formula; space group; system; method; remark; result
InAl3As3Sb; Cm, no. 8; (010) slab, film 4.2 angstroms in thickness; r2SCAN; -; computed band-gap energy 2.0 eV
Ba2Zn2O2SeTe; P3m1; (11-20) surface, 10.5 Å film; HISS+SOC; -; computed band-gap energy 3.0 eV
YSc4AlN6; C2/m, no. 12; -; mTASK; -; orientationally averaged effective hole mass (harmonic average) 0.369 mₑ
FeCu8; I4/mmm, no. 139; (100) slab, film 7.6 angstroms in thickness; HSE12; not the ground state; net spin moment 0.4 μB per atom